copper-yttrium glass (62 at.% Cu and 38 at.% Y)
functional: r²SCAN
remark: a learned potential made the glass; this method failed its lab check
total thermal conductivity k (100 K): 2.15 W/m·K
total thermal conductivity k (150 K): 3.06 W/m·K
total thermal conductivity k (200 K): 3.95 W/m·K
total thermal conductivity k (250 K): 4.83 W/m·K
total thermal conductivity k (400 K): 7.44 W/m·K
total thermal conductivity k (500 K): 9.16 W/m·K